First-principles data

According to r2SCAN, ScBe5 in P6/mmm, No. 191 (ε_biax = -1.5% in the (0001) plane, all other strains zero) has an electronic density of states near the Fermi level (within about 0.2 eV) of 0.259 states/eV per atom, an energy relative to the unstrained structure of 4.428 meV per atom and an avg. in-plane stress (+ = tension) of -4.482 GPa.

At the PW91 level, gold shows an electronic density of states near the Fermi level (within about 0.2 eV) of 0.281 states/eV per atom, an average band velocity magnitude at EF of 13.52 10⁵ m/s, an isotropically averaged Drude plasma energy of 8.988 eV and a mean ρ0 × λ over crystal directions of 8.347 10⁻¹⁶ Ω m². When it is measured, the plasma energy is 8.9 eV (Drude fit with constant interband permittivity).

At the r2SCAN level, AlRuBi2O6 in Pmm2, No. 25 shows an electronic density of states near the Fermi level (within about 0.2 eV) of 0.200 states/eV per atom, a near-EF spin polarization of -90.72 % and a highest spin magnetic moment among all atomic sites of 0.818 Bohr magnetons.

At the revPBE level, MgOsYLu in F-43m, No. 216 (uniaxial strain ∥ [110]: +1.6%, transverse dimensions constant) shows an electronic density of states near the Fermi level (within about 0.2 eV) of 0.607 states/eV per atom and an average band velocity magnitude at EF of 4.486 10⁵ m/s.

At the PBEsol level, FeMnTi2 in P4/mmm, No. 123 shows an electronic density of states near the Fermi level (within about 0.2 eV) of 0.649 states/eV per atom, an average band velocity magnitude at EF of 3.927 10⁵ m/s, a near-EF spin polarization of -33.16 % and a highest spin magnetic moment among all atomic sites of 0.631 Bohr magnetons.

At the AM05 level, NbTa in Pm-3m, No. 221 shows an electronic density of states near the Fermi level (within about 0.2 eV) of 1.401 states/eV per atom and an average band velocity magnitude at EF of 5.720 10⁵ m/s.

According to MS2, SnAuCe in P63mc, No. 186 has an electronic density of states near the Fermi level (within about 0.2 eV) of 1.950 states/eV per atom, a near-EF spin polarization of 95.30 % and a highest spin magnetic moment among all atomic sites of 0.773 Bohr magnetons.

At the r2SCAN level, fcc elemental lead shows an electronic density of states near the Fermi level (within about 0.2 eV) of 0.488 states/eV per atom and an average band velocity magnitude at EF of 14.47 10⁵ m/s.

At the PBEsol level, hexagonal dicobalt germanide in P63/mmc, No. 194 shows an electronic density of states near the Fermi level (within about 0.2 eV) of 1.063 states/eV per atom.

According to PBE, TaZrCN in P3m1 (+1.2% uniaxial strain along [1-100]) has an electronic density of states near the Fermi level (within about 0.2 eV) of 0.738 states/eV per atom, an average band velocity magnitude at EF of 2.905 10⁵ m/s, an energy relative to the unstrained structure of 2.082 meV per atom and a uniaxial tensile stress (negative in compression) of 4.745 GPa.

According to revTPSS, V2CSi in R-3m, No. 166 has an electronic density of states near the Fermi level (within about 0.2 eV) of 0.960 states/eV per atom and an average band velocity magnitude at EF of 2.827 10⁵ m/s.

At the AM05 level, Mn2PtRu in F-43m, No. 216 (remark: not the ground state; doubtful) shows an electronic density of states near the Fermi level (within about 0.2 eV) of 1.483 states/eV per atom, an average band velocity magnitude at EF of 2.266 10⁵ m/s, a near-EF spin polarization of 10.97 % and a highest spin magnetic moment among all atomic sites of 2.806 Bohr magnetons.

At the PBE level, Ba2SnPbO6 in P4/mmm (-2% biaxial strain in the (100) plane) (remark: doubtful) shows an electronic density of states near the Fermi level (within about 0.2 eV) of 0.026 states/eV per atom.

At the AM05 level, Pb2Cd2NiAu in F222, No. 22 (remark: doubtful) shows an electronic density of states near the Fermi level (within about 0.2 eV) of 0.522 states/eV per atom.

According to PBEsol, InZr2S3 in P-3m1, No. 164 has an electronic density of states near the Fermi level (within about 0.2 eV) of 0.494 states/eV per atom.

According to revTPSS, RhHfGe in P-62m, No. 189 has an electronic density of states near the Fermi level (within about 0.2 eV) of 0.646 states/eV per atom.

According to rev-vdW-DF2, ZrPtSe4 in P2/m (at 1 GPa) has an electronic density of states near the Fermi level (within about 0.2 eV) of 0.111 states/eV per atom.

According to rSCAN, hexagonal molybdenum monophosphide (biaxially strained by +1.2% in the (0001) plane) has an electronic density of states near the Fermi level (within about 0.2 eV) of 0.414 states/eV per atom, an average band velocity magnitude at EF of 5.901 10⁵ m/s, an energy relative to the unstrained structure of 5.035 meV per atom and an avg. in-plane stress (+ = tension) of 4.549 GPa.

At the AM05 level, Ta3Co3GeSi2 in P-6 shows an electronic density of states near the Fermi level (within about 0.2 eV) of 0.778 states/eV per atom.

According to WC, NbW2MoC4 in Pmm2, No. 25 has an electronic density of states near the Fermi level (within about 0.2 eV) of 0.365 states/eV per atom.

According to PBE, MoPt2-type Ni2V (biaxially strained by +0.75% in the (010) plane) has an electronic density of states near the Fermi level (within about 0.2 eV) of 0.859 states/eV per atom and an average band velocity magnitude at EF of 3.429 10⁵ m/s.

At the PBEsol level, Pd2ThH2 in P6/mmm, No. 191 (at the lattice parameters of ThNi2H2) shows an electronic density of states near the Fermi level (within about 0.2 eV) of 0.358 states/eV per atom.

At the r2SCAN level, ReSSe in R3m shows an electronic density of states near the Fermi level (within about 0.2 eV) of 0.668 states/eV per atom and an average band velocity magnitude at EF of 3.642 10⁵ m/s.

At the r2SCAN level, CdGeSe2 in P4mm, No. 99 (at the lattice parameters of CdSnSe2) shows an electronic density of states near the Fermi level (within about 0.2 eV) of 0.170 states/eV per atom and an average band velocity magnitude at EF of 4.250 10⁵ m/s.

According to rSCAN, NiCu7 in Fm-3m, No. 225 has an electronic density of states near the Fermi level (within about 0.2 eV) of 0.298 states/eV per atom.

According to WC, BVSi2 in R3m, No. 160 (external pressure of 8 GPa) has an electronic density of states near the Fermi level (within about 0.2 eV) of 0.440 states/eV per atom and an average band velocity magnitude at EF of 4.712 10⁵ m/s.

According to MS2, In3Ge in Fm-3m, No. 225 (remark: doubtful: the k-mesh, or the interpolation on it, may be too coarse) has an electronic density of states near the Fermi level (within about 0.2 eV) of 0.399 states/eV per atom and an average band velocity magnitude at EF of 12.03 10⁵ m/s.

At the PBEsol level, Hg3SSeTe in Imm2, No. 44 shows an electronic density of states near the Fermi level (within about 0.2 eV) of 0.450 states/eV per atom.

According to PBEsol, FeRuBi2O6 in R3, No. 146 (under uniaxial strain of +1.6% in the [0001] direction) has an electronic density of states near the Fermi level (within about 0.2 eV) of 0.651 states/eV per atom, a near-EF spin polarization of -2.80 % and a highest spin magnetic moment among all atomic sites of 3.627 Bohr magnetons.

According to LDA, ReNbS2Se2 in P3m1, No. 156 has an electronic density of states near the Fermi level (within about 0.2 eV) of 0.747 states/eV per atom.

At the WC level, rutile tungsten(IV) oxide shows an electronic density of states near the Fermi level (within about 0.2 eV) of 0.322 states/eV per atom.

At the r2SCAN level, a sheet of WVS4 (+1.5% biaxial strain in its plane) shows an electronic density of states near the Fermi level (within about 0.2 eV) of 0.434 states/eV per atom.